First-principles data

r2SCAN+rVV10 gives Na3Mg2CdBi3 (Cc) a net magnetization of 0.00 μB per atom.
r²SCAN gives NaCaTi2SiO10P (C2, no. 5) a net magnetization of 0.00 μB per atom.
r²SCAN gives CaCl2 (Pca2_1, no. 29) a net magnetization of 0.00 μB per atom.
PBEsol predicts that AuPb2BaO6 (Cmmm, no. 65) has a net magnetization of 0.00 μB per atom.
r²SCAN predicts that HfGeSi (Cmcm, no. 63) has a net magnetization of 0.00 μB per atom.
r²SCAN predicts that Rb2Cd(CO3)2 (R-3m) has a net magnetization of 0.00 μB per atom.
r²SCAN predicts that RbPtP (P213) has a net magnetization of 0.00 μB per atom.
r2SCAN+rVV10 predicts that TlBi (Pmma) has a net magnetization of 0.00 μB per atom.